DFT results

At the r²SCAN ΔSCF on r²SCAN+rVV10 geometries level, a surface Co atom (bonded to 9 Co, and to Zr of the adsorbate; 0.2 Å below the adsorbate-free surface's top heavy atom) beside intact adsorbed ZrCl4 on clean (0001) surface of cobalt (coverage = 1.19/nm2) (remark: its lab check passed, but had no case like this; about the mean of a spin-split line) shows a core-level Co 2p3/2 binding-energy shift (relative to the substrate's own line) of 0.10 eV, an initial-state part of the Co 2p3/2 shift (relative to the substrate's own line) of -0.10 eV and a final-state (screening) part of the Co 2p3/2 shift (relative to the substrate's own line) of 0.20 eV.